{"compound": "ordered Hf0.5Zr0.5O2", "space_group": "P2_1, No. 4", "system": "point defect Na_i, an ordered alloy", "method": "r²SCAN", "remark": "this charge state isn't settled", "Bader charge of the Na atom in charge state -1 [e]": 0.82}
{"compound": "ferroelectric LiTaO3", "space_group": "R3c", "system": "Na on Ta's site", "method": "r²SCAN", "remark": "this charge state isn't settled", "Bader charge of the Na atom in charge state +4 [e]": 0.89, "Bader charge of the Na atom in charge state +3 [e]": 0.89, "Bader charge of the Na atom in charge state -1 [e]": 0.86, "Bader charge of the Na atom in charge state -2 [e]": 0.87, "Bader charge of the Na atom in charge state -4 [e]": 0.86}